DFT results

According to DFT (PBEsol), InPdNi4P (P4/mmm, No. 123) has a square-wire resistivity ρ (w = 8 nm, T = 300 K) of 30.1 μΩ cm.
At the DFT (PBEsol) level, Ta2WOs (Fm-3m) shows a square-wire resistivity ρ (w = 8 nm, T = 300 K) of 32.0 μΩ cm.